Calculated properties

CrVO3 in R3c, no. 161 (under biaxial strain of -0.5% in the (0001) plane) was studied in DFT-PBEsol, where its DOS near EF (about ±0.2 eV) equals 0.440 states/eV per atom, its spin polarization near the Fermi level equals -99.98 %, its max. atomic spin moment ms equals 1.920 μ_B, its E(ε) − E(0) equals 0.365 meV/atom and its mean in-plane stress (negative in compression) equals -1.212 GPa. Within DFT-PBE, ZrHf3O8 in C222 is found to have a lowest zone-centre optic mode frequency (negative when imaginary) of 111.2 cm⁻¹, a mean clamped-ion dielectric constant of 4.168 and a static refractive index n(0) averaged over directions of 2.042. Pb2SbF in P4/mmm, no. 123 was studied in DFT-PBE, where its DOS near EF (about ±0.2 eV) equals 0.303 states/eV per atom and its mean Fermi velocity ⟨vF⟩ equals 5.213 10⁵ m/s. Pd3GaBiS2 in R-3m, no. 166 (+3% equibiaxial strain in (10-10), other strain components zero) was studied in SevenNet-l3i5 (machine-learned potential), where its E(ε) − E(0) equals 9.033 meV/atom and its mean in-plane stress (negative in compression) equals 2.252 GPa. SbNbBi2F2 in P-6m2 was studied in MS2, where its DOS near EF (about ±0.2 eV) equals 0.433 states/eV per atom. GaN (uniaxial strain ∥ [11-20]: +1%) was studied in vdW-DF-cx, where its E(ε) − E(0) equals 1.002 meV/atom and its uniaxial stress (tension positive) equals 2.630 GPa. Within MACE-MPA-0 (machine-learned potential), Ta3Nb3CN5 in Cm, no. 8 is found to have a cell volume per atom of 10.9 Å³/atom. Within DFT-PBE, PtPdCo2Si4 in Pm, no. 6 (ε = -3% along [010], all other strain components zero) is found to have a DOS at the Fermi level of 0.281 states/eV per atom, an E(ε) − E(0) of 8.818 meV/atom and a uniaxial stress (tension positive) of -6.914 GPa. Hf5NbC6 in C2/m, no. 12 (under biaxial strain of +2.4% in the (001) plane) was studied in PET-OMAD-S (machine-learned potential), where its E(ε) − E(0) equals 18.60 meV/atom and its mean in-plane stress (negative in compression) equals 10.36 GPa. Within DFT (LDA), YAgTe2 in P-421m, no. 113 is found to have a cell volume per atom of 27.5 Å³/atom. Within DFT-PBEsol, Mg2ZnO3 in P-3m1 (-1% uniaxial strain along [0001]) is found to have an E(ε) − E(0) of 0.952 meV/atom and a uniaxial stress (tension positive) of -2.939 GPa. Within rigid-ion Morse (force field), TiSiO4 in C2, no. 5 (remark: without LO-TO splitting) is found to have a highest-frequency Γ mode without LO–TO splitting of 1065 cm⁻¹.